Crystal	Symmetry	Functional	Modulus of elasticity in shear [GPa]	Modulus of elasticity in tension [GPa]	Poisson's ratio ν	ρ_calc [g/cm^3]	Bulk modulus [GPa]	A^U
CrNi6Sn	P4/mmm	r²SCAN	86.7	226	0.30	9.25	191	0.79